Simulation summary

According to PBEsol with the coupling to phonons, CrB-type calcium monosilicide has a Sommerfeld coefficient of 2.62 mJ/(mol K²).
According to PBEsol with the coupling to phonons, La2NiPd5 (P4/mmm) has a Sommerfeld coefficient of 5.76 mJ/(mol K²).